Simulation summary

Within vdW-DF-cx, Sn2P2S6 (R-3, #148) is found to have a ΔE_f of -0.3 eV/atom.
Within r²SCAN, MgV2Ru3 (P4/mmm, #123) is found to have a ΔE_f of -0.4 eV/atom.
CoNiAs2(10-10) surface (P-3m1, #164) was studied in RPBE, where its H adsorption energy (RPBE) equals 0.04 eV.
Within the study of adsorption in HSE06+D4 (starting from r2SCAN's structures), HfCuGe(112) surface (I4/mmm, #139) is found to have a ΔE_O* (HSE06+D4) of -0.93 eV.